Simulation summary

With HSE, we obtain for Li2GaRhTi2O8 (P43212) a calculated energy band gap of 3.8 eV.